| Formula | Symmetry | Case | Method | Remark | Result |
|---|---|---|---|---|---|
| monoclinic NbZr2Se6 | C2/m, #12 | atomically thin sheet, 1-layer | HSE06+D3(BJ) | doubtful: it includes the strain energy of another functional's geometry | ΔHf -1.11 eV per atom |
| La2Ir4CuSi3 | P-4m2 | neutral Ir vacancy (site 2 of 3), 30-atom cell, from the pure elements | vdW-DF-cx | doubtful: it includes the strain energy of another functional's geometry | formation enthalpy 2.68 eV |
| hexagonal-diamond Ge | P63/mmc, #194 | Ni_Ge center, 1-in-48 replacement | r2SCAN+rVV10 | doubtful | net spin magnetisation per cell 0.250 Bohr magnetons; maximum spin magnetic moment on a single atom 0.117 Bohr magnetons |
| orthorhombic Y2Se2Te | Immm, #71 | (100) surface, 8.4-Å-thick slab | HSE06 | - | avg. NN distance rNN 2.777 Å; extent of the slab's atomic coordinates along the surface normal 6.568 Å; minimum interatomic distance 2.638 Å |
| monoclinic NbSe2 | Cm, #8 | Sb_Se center (site 2 of 2), 1-in-24 replacement | optB88-vdW | doubtful: it includes the strain energy of another functional's geometry | substitution energy 1.85 eV |
| monoclinic Sn3Pb4S5Se2 | Cm, #8 | Ge_Sn center (site 1 of 3), 1-in-9 replacement | PBEsol | - | substitution energy 0.52 eV |
| monoclinic Sn3GeC4 | Cm, #8 | - | r2SCAN | - | average distance from Ge to its 2 nearest neighbors 2.001 Å; average distance from Sn to its 2 nearest neighbors 2.178 Å |
| tetragonal ZnCu2Au | I-4m2, #119 | (100) surface, 7.5-Å-thick slab | r2SCAN+rVV10 | - | specific surface energy 1.69 J/m^2 |
| monoclinic PbCa3Ge2O8 | C2, #5 | - | SevenNet-0 (machine-learned potential) | - | ΔHf -2.30 eV per atom |
| monoclinic Pb6S4SeTe | Cm, #8 | V_Pb⁰ center (next to 5 S), 36-atom supercell, referenced to the pure elements | r2SCAN | doubtful: it includes the strain energy of another functional's geometry | formation enthalpy 2.82 eV |
| orthorhombic Hg2CdSeTe2 | Cmc21, #36 | (100) surface, 13.5-Å-thick slab | PET-OMAD-S+D3(BJ) (machine-learned potential) | - | specific surface energy 0.36 J/m^2 |
| LaAg2Al2 | P4/nmm | - | r2SCAN | - | density of states within about 0.2 eV of the Fermi energy 0.586 states/eV per atom |
| tetragonal Pt14HfMg | P4/mmm, #123 | Hf_Pt⁰ center (site 1 of 5), 32-atom supercell, referenced to the pure elements | r2SCAN | - | formation enthalpy -4.17 eV |
| scrutinyite (PbO2) | - | Se_Pb center, 1-in-8 replacement | HSE06 | doubtful: it includes the strain energy of another functional's geometry | substitution energy 1.53 eV |
| monoclinic WTa2Zr2C5 | C2/m, #12 | V_C⁰ center (next to 2 Ta and 4 Zr), calculated in a cell of 30 atoms | r2SCAN+SOC | - | density of states within about 0.4 eV of the Fermi energy 0.305 states/eV per atom |
| LaCuS2 | P21/c | Se substituting for S (3-fold site), 1 in 16 | r2SCAN | - | substitution energy 0.29 eV |